Computed values

With r2SCAN+rVV10, we obtain for the (211) surface plane of Na₃In₃Sn₅ (space group P-43m) a γ_surf of 0.63 J/m².
With r2SCAN+D4, we obtain for the (41-50) surface of S (space group R-3) a γ_surf of 0.12 J/m².
With r²SCAN, we obtain for the (001) surface of CuV4O10 (space group C2/m) a γ_surf of 0.25 J/m².
With r²SCAN, we obtain for the (011) surface plane of KCoO₂ (space group P1) (remark: may be polar) a γ_surf of 0.40 J/m².